| Crystal | Case | Theory | Remark | Result |
|---|---|---|---|---|
| amorphous oxide of In and Zn in the atomic ratio 5:1 | Zn atom (bonded to 4 O; 3.99 Å from the defect) at an O vacancy with one H 3.7 Å away (charge -1; as H on metal; the missing O was bonded to 3 In; the metals nearest to the vacant site are In at 1.9 Å, In at 2.0 Å, In at 2.4 Å, In at 2.7 Å and Zn at 4.0 Å) | LAK on r2SCAN geometries | such values missed their lab check; a learned potential made the glass; the structure isn't a minimum in HSE06; it may ionize in a larger cell; metals trap two of the electrons, and in HSE06 such forms are almost never as stable as charge +1 | quadrupole coupling C_Q of ⁶⁷Zn -18.9 MHz |
| amorphous oxide of Ga and Zn in the atomic ratio 1:2 | Zn atom (bonded to 4 O; 2.46 Å from the defect) at an O vacancy holding one H (charge -1; as H on metal; the missing O was bonded to 1 Ga and 2 Zn; nearest metals Zn at 1.5 Å, Ga at 1.6 Å, Zn at 1.9 Å, Ga at 3.2 Å and Zn at 3.2 Å) | HSE06 on r2SCAN geometries | such values missed their lab check; a learned potential made the glass; metals trap two of the electrons, and in HSE06 such forms are almost never as stable as charge +1 | quadrupole coupling C_Q of ⁶⁷Zn 26.0 MHz |
| amorphous Ga-Zn oxide (Ga:Zn = 1:1) | Zn atom (bonded to 5 O; 3.96 Å from the defect) at an O vacancy holding one H (charge -1; as H on metal; the missing O was bonded to 1 Ga and 3 Zn; nearest metals Zn at 1.7 Å, Ga at 1.7 Å, Zn at 1.8 Å, Zn at 2.1 Å and Zn at 3.7 Å) | LAK on r2SCAN geometries | such values missed their lab check; a learned potential made the glass; it may ionize in a larger cell; metals trap two of the electrons | quadrupole coupling C_Q of ⁶⁷Zn -22.2 MHz |
| amorphous Ga-Zn oxide (Ga:Zn = 1:5) | Zn atom (bonded to 4 O; 3.19 Å from the defect) at an O vacancy (charge +2; the missing O was bonded to 5 Zn; nearest metals Zn at 2.3 Å, Zn at 2.3 Å, Zn at 2.4 Å, Zn at 2.6 Å and Zn at 2.7 Å) | LAK on r2SCAN geometries | such values missed their lab check; a learned potential made the glass; includes a lasting rearrangement of the glass | quadrupole coupling C_Q of ⁶⁷Zn 31.6 MHz |
| amorphous oxide of In and Zn in the atomic ratio 1:2 | Zn atom (bonded to 4 O and 1 H; to 5 O without the defect; 1.94 Å from the defect) at an O vacancy holding one H (charge -1; as H on metal; the missing O was bonded to 2 In and 2 Zn; nearest metals In at 1.9 Å, Zn at 2.1 Å, Zn at 2.1 Å, In at 2.2 Å and Zn at 3.5 Å) | DFT-r2SCAN | such values missed their lab check; a learned potential made the glass; it may ionize in a larger cell; metals trap two of the electrons, and in HSE06 such forms are almost never as stable as charge +1 | quadrupole coupling C_Q of ⁶⁷Zn 21.3 MHz; field-gradient asymmetry η 0.43 |
| amorphous In-Ga-Zn-O (In:Ga:Zn = 5:1:3) | Zn atom (bonded to 4 O; 2.63 Å from the defect) at an O vacancy (charge +2; the missing O was bonded to 2 In and 2 Zn; nearest metals Zn at 2.4 Å, In at 2.6 Å, Zn at 2.6 Å, In at 2.7 Å and In at 3.3 Å) | HSE06 on r2SCAN geometries | such values missed their lab check; a learned potential made the glass; includes a lasting rearrangement of the glass | quadrupole coupling C_Q of ⁶⁷Zn 26.1 MHz |
| amorphous oxide of In and Zn in the atomic ratio 1:3 | Zn atom (bonded to 4 O; 3.98 Å from the defect) at interstitial H (charge +1; as a hydroxyl; nearest metals Zn at 2.3 Å, Zn at 2.4 Å, In at 2.6 Å, In at 2.8 Å and In at 2.9 Å) | HSE06 on r2SCAN geometries | such values missed their lab check; a learned potential made the glass | quadrupole coupling C_Q of ⁶⁷Zn 24.5 MHz |
| amorphous oxide of In and Zn in the atomic ratio 1:5 | Zn atom (bonded to 4 O at 1.91 to 2.08 Å), non-defective cell, melt-quench realization 5 | LAK on r2SCAN geometries | such values missed their lab check; a learned potential made the glass | quadrupole coupling C_Q of ⁶⁷Zn -16.7 MHz |